HISS predicts that a near-interface V_Si at SiO2/relaxed Si0.75Ge0.25(001) (1.2 Å into the Si0.75Ge0.25 from interface 1, at a site bonded to 1 Ge + 1 O + 2 Si) (remark: one site in one model; one charge is only metastable; includes a wider rearrangement of the stack; its rebonding leaves an atom further out short of a bond; not converged with the cell's size; the same calculation in HSE06 missed its lab check) has a transition level above valence band of Si0.75Ge0.25 (-1/-2) of 1.36 eV.
GGA-PBEsol predicts that the band of the rock of CH3 bonded to Si (mixed with the antisymmetric Si-C stretch of CH3 bonded to Si; the 4th highest in wavenumber of 4 such; one mode per cell) at the reacting site after the step O-H* + SiMe3Cl → O-SiMe2Cl* + CH4 on α-cristobalite SiO2(101) surface with 4.9 single silanol groups per nm² (lateral cell size 1.6 nm²) (remark: not checked against measurements; the product may have lower forms; rough, from few k-points) has an infrared intensity (per cell, summed over both in-plane directions) of 32 km/mol.
LAK on r2SCAN geometries predicts that an O atom (bonded to 4 In; to 3 In without the defect; 2.53 Å from the defect) at an O vacancy (charge +2; the missing O was bonded to 2 In and 1 Ga; nearest metals Ga at 1.9 Å, In at 2.5 Å, In at 2.8 Å, In at 3.2 Å and In at 3.6 Å) in amorphous InGaO_x (In/Ga = 2/1) (remark: such values missed their lab check; a learned potential made the glass; includes a lasting rearrangement of the glass; the sign means little, as η is near 1) has a quadrupole coupling C_Q of ¹⁷O of 2.34 MHz.
DLPNO-CCSD(T)/CBS//B3LYP-D4 plus ωB97M-V/SMD solvation predicts that the aqueous cleavage of the Si-Si bond of SiH2F-SiH3 (a cluster model of silicon) by NH2O⁻ (3 further explicit waters, etchant at 1 mol/L, associative path) (remark: this method missed its lab check; no saddle was found, so a constrained structure stands in for it) has a Gibbs energy of the first transition state relative to the separated reactants (Si-O forms, 25 °C) of 33.5 kJ/mol.
r2SCAN+rVV10 gives a zero-bias MIM junction of FE Hf0.5Zr0.5O2(001) (Pca2_1) with W(110) on both sides (8 cation planes thick, ordered alloy, bcc W strained to fit the film, abrupt single-domain model, polarization counted from cubic fluorite, with Nb in place of the metal of the electrode's first plane at its top interface, at the bottom electrode) (remark: this method missed its lab check; includes any change in the interface's bonding) a change in the electron barrier on polarization switching (pointing away from the electrode minus toward it) of -0.57 eV and an effective screening length of -0.044 Å.
PBEsol on r2SCAN geometries gives dissolved V in titanium disilicide (TiSi2) (space group #63) (chemical potentials bounded by the elemental phases or spontaneous vacancy formation, competing compounds not considered) (remark: not checked against measurements) an equilibrium activation energy of diffusion as an interstitial, from its most stable site (Ti-rich) of 5.25 eV and an equilibrium activation energy of diffusion as an interstitial, from its most stable site (Si-rich) of 6.20 eV.
rev-vdW-DF2 predicts that the reaction Al(N(CH3)2)3I* → Al(N(CH3)2)2I* + N(CH3)2* on Al-terminated D023-ZrAl3(110) (remark: this method puts whole depositions too far uphill) has a reaction energy (each species adsorbed separately) of -1.34 eV.
LAK on r2SCAN geometries predicts that an In atom (bonded to 6 O; 4.00 Å from the defect) at an O vacancy (charge +2; the missing O was bonded to 3 In and 1 Zn; nearest metals Zn at 2.0 Å, In at 2.4 Å, In at 2.5 Å, In at 2.6 Å and In at 3.3 Å) in amorphous InZnO_x (In/Zn = 2/1) (remark: such values missed their lab check, which had only other elements; a learned potential made the glass; the sign means little, as η is near 1) has a quadrupole coupling C_Q of ¹¹⁵In of -253 MHz.
r2SCAN on HSE06 geometries predicts that a nearest-neighbor C_Al–F_O pair in sapphire (alumina) (charge +1, spin 1/2, about C1 symmetry, nucleus: F with 3 Al at 1.85 to 2.11 Å, part of the defect, 2.97 Å from the atom with the most spin) (remark: in a test radical the isotropic part was over 25% off the all-electron value) has an isotropic ¹⁹F hyperfine coupling a of 12.6 MHz and an axial ¹⁹F hyperfine coupling b (A∥ = a + 2b) of 2.05 MHz.
r²SCAN gives C-doped GaSb (F-43m, 5.5×10²⁰ cm⁻³, 3.12% of Ga sites substituted) (periodically repeated neutral impurity, at the pure host's r2SCAN+rVV10 lattice constants, SOC not included) (remark: not checked against measurements; its carriers are neither clearly free nor bound) an energy of the conduction valley at L relative to the band edge (undoped host) of 0.194 eV and an energy of the conduction valley at 0.81 of the way from Γ to X relative to the band edge (undoped host) of 0.557 eV.
ωB97X-D3(BJ) predicts that an intermediate of the gas-phase oxidative addition NbCp(CO)3 + CH4 → NbH(CH3)Cp(CO)3 (singlet spin state, has both the bonds the reaction breaks and those it forms, lies off the path) has an entropy at 298 K and 1 bar relative to the separated reactants of -130.4 J/(mol K) and a total Hirshfeld charge on the first reactant's atoms of -0.08 e.
r2SCAN molecular dynamics gives the recoil ejection of H from the surface of β-Si3N4(0001) surface with NH2 and NH densities of 6.0 and 6.0 nm⁻², then with 1.3 nm⁻² of HF added (kick along the outward normal to the H atom and not to its ligands, which has 1 H-F bond to the surface or its ligands and lies 1.54 Å below the highest atom, 1.50 nm² cell at 0 K, one trajectory after a recoil of 7.174 eV, the departing fragment being the kicked atoms with any ligands that hung on them, less any that have broken away) a greatest force pulling the departing fragment back of 0.55 eV/Å and a rise of the departing fragment at the greatest force of 0.38 Å.